Calculated properties

When Ba$_{6}$CeO$_{8}$ (Fm$\bar{3}$m, cubic) is calculated with HSE06, the calculated least direct gap is 4.22 eV and the calculated band gap with spin-orbit coupling is 4.06 eV. When Ag$_{2}$ScO$_{4}$ (C2/c, monoclinic) is calculated with HSE06, the calculated least direct gap is 1.54 eV. We ran r2SCAN+rVV10 on Tl2RuBr6 (C2/m) and found that its calculated least direct gap is 0.42 eV and its calculated band gap with spin-orbit coupling is 0.24 eV. When Cs$_{2}$PuB$_{2}$O$_{7}$ (C2/c, monoclinic) is calculated with HSE06, the calculated least direct gap is 2.98 eV. When LaCuO$_{3}$ (Pnma, orthorhombic) is calculated with HSE06, the calculated least direct gap is 2.21 eV. We ran HSE06 on Cs$_{3}$In$_{2}$F$_{9}$ (P$\bar{3}$m1, trigonal) and found that its calculated least direct gap is 6.18 eV and its calculated band gap with spin-orbit coupling is 6.15 eV. When Ba$_{3}$Fe$_{2}$InO$_{8}$ (P$\bar{3}$m1, trigonal) is calculated with r2SCAN+U, the calculated least direct gap is 0.11 eV. When ordered Cs$_{0.8}$Rb$_{0.2}$Br (Immm, orthorhombic) is calculated with HSE06, the calculated least direct gap is 5.53 eV, the calculated band gap with spin-orbit coupling is 5.36 eV and the calculated least direct gap with spin-orbit coupling is 5.36 eV. When LiBiTi$_{2}$O$_{6}$ (R3, rhombohedral) is calculated with HSE06, the calculated least direct gap is 4.08 eV, the calculated band gap with spin-orbit coupling is 3.70 eV and the calculated least direct gap with spin-orbit coupling is 3.76 eV. We ran HSE06 on K$_{5}$AgO$_{2}$S (P4/mmm, tetragonal) and found that its calculated least direct gap is 3.01 eV and its calculated band gap with spin-orbit coupling is 2.89 eV. When BaMnGe$_{2}$Cl$_{8}$ (P$\bar{1}$, triclinic) is calculated with r2SCAN+U+rVV10, the calculated least direct gap is 3.25 eV. When RbKSnS$_{3}$ (P$\bar{1}$, triclinic) is calculated with HSE06, the calculated least direct gap is 3.41 eV, the calculated band gap with spin-orbit coupling is 3.40 eV and the calculated least direct gap with spin-orbit coupling is 3.40 eV. We ran HSE06 on rubidium tellurate (C2/m, monoclinic) and found that its calculated least direct gap is 4.74 eV, its calculated band gap with spin-orbit coupling is 4.61 eV and its calculated least direct gap with spin-orbit coupling is 4.75 eV. When Zn$_{2}$Se$_{3}$O$_{8}$ (C2/c, monoclinic) is calculated with HSE06, the calculated least direct gap is 5.34 eV and the calculated band gap with spin-orbit coupling is 5.31 eV. We ran HSE06 on TlAgIrF$_{6}$ (C2, monoclinic) and found that its calculated least direct gap is 2.04 eV. When RbLiNpS3 (Cmcm) is calculated with HSE06, the calculated least direct gap is 2.80 eV.